First-principles data

| Formula | Space group | Case | Method | Remark | Result |
|---|---|---|---|---|---|
| Ni2CrTi3(PO4)6 | R3 | at 600 K | r2SCAN+U | - | κ_lat 2.3 W/m·K; κL (isotopically pure) 2.3 W/m·K; κph with boundary scattering for 100 nm grains 2.0 W/m·K; lattice contribution to the thermal diffusivity 0.76 mm²/s; volumetric heat capacity at constant volume 2.99 MJ/(m³ K); heat-capacity-weighted relative anharmonic linewidth (% of phonon frequency) 4.7 |
| MgCdS2 | R3m, rhombohedral | - | r²SCAN | signs depend on the cell's orientation | d33 coefficient for second-harmonic generation -7.01 pm/V; d22 coefficient for second-harmonic generation 5.81 pm/V; d31 coefficient for second-harmonic generation 3.18 pm/V |
| RbAlF4 | P4/mbm | - | r²SCAN | - | total (electronic + ionic) dielectric constant 6.3 |
| Au3NbTe4 | P-43m, cubic | - | r2SCAN and r2SCAN+rVV10 | - | high-frequency dielectric constant 10.2; ionic dielectric constant 0.92; refractive index 3.19; optical anisotropy Δn 0.000; normal-incidence reflectance below the band gap 0.274; electronic polarizability volume 43.1 Å³ per formula unit |
| orthorhombic SiSe2 | - | - | r2SCAN+rVV10 | - | average phonon frequency of the Si atoms 369 cm⁻¹; average phonon frequency of the Se atoms 141 cm⁻¹ |
| NaScSi2O6 | C2/c, monoclinic | mobile holes (h⁺) | r2SCAN + SOC | - | thermoelectric power at 900 K and a carrier density of 1e+18 cm⁻³ 804 uV/K; thermoelectric power at 900 K and a carrier density of 1e+19 cm⁻³ 606 uV/K; thermoelectric power at 900 K and a carrier density of 1e+20 cm⁻³ 409 uV/K; thermoelectric power at 900 K and a carrier density of 1e+21 cm⁻³ 222 uV/K |
| wurtz-kesterite Cu2ZnSiS4 | - | Si 2p level, reference: silicon, in space group 227 | r²SCAN | - | binding energy relative to the valence band maximum 101.08 eV; core-level ΔEb 2.29 eV; initial-state CLS 1.91 eV; screening contribution to ΔEB 0.39 eV |
| Ca3Si2As4 | C2/c, monoclinic | T = 600 K | r²SCAN | - | frequency at 50% cumulative lattice thermal conductivity for 100 nm grains 64 cm⁻¹; frequency at 90% cumulative lattice thermal conductivity for 100 nm grains 130 cm⁻¹ |